{"formula": "alpha-arsenic(III) selenide", "case": "Mo_As, occupying 4e with 3 Se neighbours at an average 2.43 Å", "xc": "r2SCAN+rVV10", "remark": "a lower state may be missing; the spin is unsure", "Mo local moment for q = +1 (PAW sphere) [μ_B]": 1.68, "Mo local moment for q = 0 (PAW sphere) [μ_B]": 2.39, "Mo local moment for q = -1 (PAW sphere) [μ_B]": 1.67, "Mo local moment for q = -2 (PAW sphere) [μ_B]": 1.08}
{"formula": "rutile titania", "sg": "P42/mnm, #136", "case": "Mo_i", "xc": "DFT (r2SCAN)", "remark": "the spin is unsure; a lower state may be missing; the guest may have taken a host atom's site; this charge state isn't settled", "Mo local moment for q = +5 (PAW sphere) [μ_B]": 0.49}
{"formula": "A-lanthanum(III) oxide", "case": "Mo_i", "xc": "DFT (r2SCAN)", "remark": "the spin is unsure; a lower state may be missing", "Mo local moment for q = +4 (PAW sphere) [μ_B]": 1.48, "Mo local moment for q = +3 (PAW sphere) [μ_B]": 2.28, "Mo local moment for q = +1 (PAW sphere) [μ_B]": 0.79}
{"formula": "ScAl7N8", "sg": "Cm", "case": "Mo on Al's site, an ordered alloy, on the 2a site with 4 N neighbours at a mean 1.91 Å", "xc": "DFT (r2SCAN)", "remark": "the spin is unsure", "Mo local moment for q = +2 (PAW sphere) [μ_B]": 0.81, "Mo local moment for q = +1 (PAW sphere) [μ_B]": 1.60, "Mo local moment for q = 0 (PAW sphere) [μ_B]": 2.16, "Mo local moment for q = -1 (PAW sphere) [μ_B]": 2.60, "Mo local moment for q = -2 (PAW sphere) [μ_B]": 1.83}